a-InGaZnO₄, Zn atom (with a share of the trapped electrons; neighbours O at 1.97 and 2.07 Å; H at 2.02 Å; nearest metal In at 2.75 Å; 1.91 Å from the defect) at an O vacancy holding one H (charge -1; as H on metal; the missing O was bonded to 1 Ga and 2 Zn; nearest metals Ga at 1.7 Å, Zn at 1.9 Å, Zn at 2.1 Å, Ga at 3.2 Å and Ga at 3.6 Å)
functional: DFT-r2SCAN
remark: not checked against measurements; a learned potential made the glass; it may ionize in a larger cell; metals trap two of the electrons, and in HSE06 such forms are almost never as stable as charge +1; without the cell's charged background, about 0.2 eV higher per unit of positive charge; with the core hole its sign may differ
ΔEB(Zn 1s, initial state) with respect to the pristine-film Zn average: 0.89 eV
initial-state Zn 1s core-level shift (CLS) from the same atom's binding energy in the pristine structure: 1.18 eV